Within DFT-PBEsol, Pb8Se3S3Te2 [F222] is found to have a cell volume per atom of 28.7 Å³/atom.
Within DFT-PBEsol, the (110) surface of Ta2SnO6 [C2/m] (7.1 Å film) (remark: doubtful: the cells may differ in a second way, such as a distortion that only some of them made, so their differences needn't come from the stated change) is found to have a theoretical electronic band gap of 2.68 eV.